{"formula": "SnGa2ZnP4", "sg": "I-4, No. 82", "xc": "r2SCANh", "remark": "without LO-TO splitting", "highest zone-center phonon [cm⁻¹]": 385}
{"formula": "InZnLiAsP", "sg": "Pmm2, No. 25", "xc": "DFT (r2SCAN)", "hole mass in the lightest direction [mₑ]": 0.10, "hole mass in the heaviest direction [mₑ]": 3.47, "density-of-states mass of the holes [mₑ]": 0.53, "holes' distance to the next band at their edge [eV]": 0.20, "holes' least distance to the next band, among the states near their edge [eV]": 0.12, "distance from the holes' edge to the other spin's [eV]": 0.00}